compound, theory, remark, dissociation energy at 0 K [eV]
gas-phase dissociation Zr(MeCp)Me⁻ → Zr(MeCp) + CH3⁻, ωB97M-V//ωB97X-D3(BJ), not checked against measurements; a ground state's spin is unsure, 3.43
unimolecular decomposition of the isolated Co(CO)(NO)(OH₂) cation to Co(NO)(OH₂) + CO⁺, ωB97M-V//ωB97X-D3(BJ), not checked against measurements; spin-contaminated, 8.86
gas-phase dissociation TaCpCl4⁺ → TaCl4 + Cp⁺, ωB97M-V//ωB97X-D3(BJ), not checked against measurements, 1.95
gas-phase dissociation InCl2(StBu)⁻ → InCl(StBu) + Cl⁻, ωB97M-V//ωB97X-D3(BJ), not checked against measurements, 2.21
the gas-phase dissociation RhH2F⁻ → RhHF + H⁻, ωB97M-V//ωB97X-D3(BJ), not checked against measurements, 4.14
the gas-phase dissociation ZrCpMe⁻ → ZrMe⁻ + Cp, ωB97M-V//ωB97X-D3(BJ), not checked against measurements; a ground state's spin is unsure, 4.25
the gas-phase dissociation CH2Br⁻ → CHBr + H⁻, ωB97M-V//ωB97X-D3(BJ), not checked against measurements; a ground state's spin is unsure, 4.47
CH₂⁻ formation by gas-phase elimination of atomic H from CH₃⁻, ωB97M-V//ωB97X-D3(BJ), not checked against measurements, 4.11